FeCoNi2 (space group P4/mmm) by r2SCAN -> site moments (Fe) 3.04 μB, site moments (Co) 1.86 μB, site moments (Ni) 0.74 μB
Co1 Cu3 Ti8 (space group P4/mmm, no. 123) by r2SCAN -> resistivity times mean free path along worst axis 62.1 ×10⁻¹⁶ Ω m²
Li4Tl3Pb (space group I4/mmm) by r2SCAN -> reflectance (450 nm) 92 %, reflectance (550 nm) 93 %, reflectance (633 nm) 94 %, reflectance (650 nm) 94 %
Ba2 Cu1 Pt4 Sn3 (space group P-4m2, no. 115) by r2SCAN -> plasma frequency 4.32 eV, rms Fermi velocity 5.81 ×10⁵ m/s, resistivity times mean free path 15.6 ×10⁻¹⁶ Ω m², lowest plasma frequency 3.04 eV, highest plasma frequency 4.83 eV, resistivity times mean free path along best axis 12.4 ×10⁻¹⁶ Ω m²